Simulation summary

NbW2TiO8 in Pmmm, no. 47 was studied in MACE-MPA-0 (machine-learned potential) (remark: doubtful: it relaxed to a cell whose proportions differ from the given one's by over 8%; without LO-TO splitting), where its ω_max(Γ) equals 614 1/cm.